Computed values

Compound, Space group, Case, Functional, Remark, Conduction-band effective mass [m_0]
Na₆AsPS₄Se₄, P1, -0.5% biaxial strain in the (001) plane, PBEsol, -, 0.49
Al₃AsSb₂, P3m1, -, r2SCAN, -, 0.13
GeSi₂O₆, C222, -, AM05, -, 0.56
Sc₂YInO₆, R3, +1.5% biaxial strain in the (0001) plane, GLLB-SC, -, 0.56
RuO₄ (ruthenium tetroxide), C2/c, +1.5% biaxial strain in the (100) plane, rev-vdW-DF2, -, 2.51
Ga8SnGeO16, P-1, "-3% biaxial strain in the (010) plane, other dimensions held", SCAN, -, 0.29
ordered ScIn₀.₅Al₀.₅O₃, P6̄m2, on the lattice of Sc2YAlO6, SCAN, -, 0.56
AlAsO₄ (aluminum arsenate), P3₂21, -, PBE, -, 0.53
GeWO₅, I4mm, -, PBE, doubtful, 1.12
SrAl₂ZrO₆, R32, at 8 GPa, PBEsol, doubtful, 1.40
ZnV₂O₆ (zinc metavanadate), C2, +2.4% biaxial strain in the (001) plane, LDA, doubtful: this method may have relaxed the cell to another structure than the given one, 5.57
Ag₃AuCl₄, P4̄3m, -, optB88-vdW, -, 0.25